We ran the study of doping limits (r²SCAN, against HSE06's band edges) on BaTiN2 (P4/nmm) and found that its E_pin(p-type) − E_VBM is 0.40 eV and its n-type doping limit below the conduction band minimum is -1.03 eV. When La5Sb3 (P63/mcm) is calculated with r²SCAN, the calculated VBM–CBM gap is 0.00 eV.